Computed values

Calculations on Ru2CrSn in Fm-3m with r2SCAN yield a crystal density of 10.44 g/cm3, an energy above the convex hull of competing phases of -82 meV/atom, an atomisation energy per atom of 4.98 eV/atom and a N(EF) of 0.04 per eV per atom. Calculations on FeB2O4 in Pbcn with r2SCAN (remark: the magnetic order is undecided) yield a largest site-resolved magnetic moment of 3.29 μB, a magnetization of 0.00 T and an energy of the lowest non-ferromagnetic order relative to the ferromagnetic state of -62 meV per magnetic atom. Calculations on the Nb_Hf defect in hafnium germanate in I41/a with the study of a defect in DD-RSH-CAM (with r²SCAN's lattice and size correction) yield a donor level below the CBM (DD-RSH-CAM) of 3.73 eV, a defect acceptor level above the VBM (DD-RSH-CAM) of 5.56 eV and a distance of the deepest charge transition level from the closer band edge, calculated with DD-RSH-CAM of 3.73 eV. With r²SCAN+rVV10, we obtain for a CaAl(HAsO4)(AsO4)·2H2O(10-2) slab in P21 an E_surf of 0.71 J m-2. With r2SCAN, we obtain for a LaNiRhGa2(103) slab in P4/nmm (spin-restricted) a WF of 3.85 eV. Calculations on aluminium monosulfide in R3m with a learned potential, on slabs that it relaxed and DFT didn't yield a mean surface energy γ of the equilibrium morphology (slabs relaxed by ML force field, not by DFT) of 0.28 J m-2, a percentage area of the dominant form in the equilibrium habit, from slabs optimised with a machine-learned interatomic potential and not DFT of 79 %, an equilibrium crystal shape (ECS) flatness (slabs relaxed by ML potential, not DFT) of 8.23, a Wulff shape elongation (MLIP-relaxed slabs, no DFT relaxation) of 1 and a sphericity Ψ of the Wulff construction from slabs optimized with a machine-learned interatomic potential and not with DFT of 0.50. With the study of doping limits (r²SCAN+rVV10, against HSE06's band edges), we obtain for SrBiS2F in P4/nmm an n-type dopability limit below the conduction-band minimum (CBM) of -0.54 eV, a p-type pinning level E_pin − E_VBM of 0.17 eV and a max(n-type doping limit below CBM, p-type doping limit above VBM) of 0.17 eV. With r2SCAN, we obtain for Ni6Si2B in P-62m a bulk elastic modulus of 235 GPa. With r²SCAN+rVV10, we obtain for Cd11Zn4NbTe16 in Fmm2 a rigidity modulus of 15 GPa and an E of 39 GPa. Calculations on K2ZrO3 in Pnma with r2SCAN yield a crystal density of 3.38 g/cm3, an energy above the convex hull of competing phases of 6 meV/atom and an atomisation energy per atom of 5.33 eV/atom. As measured, K2ZrO3 (Pnma) has a density of 3.3 g/cm³ (single crystal, X-ray density, X-ray diffraction). With r2SCAN, we obtain for a BaCuTe2(001) slab in P4/nmm a WF of 4.84 eV. Calculations on SrHf4N6 in Cmcm with r2SCAN yield a mean atomic volume of 13.0 Å³/atom.